DFT results

* Cu2InSbO6 (R3): r²SCAN formation energy -1.2 eV atom⁻¹
* Ca2 Ni2 Re1 (C2/m, #12), cell parameters taken from Ca₂MnNi₂: PBEsol+DMFT calculated electronic band gap 0.0 eV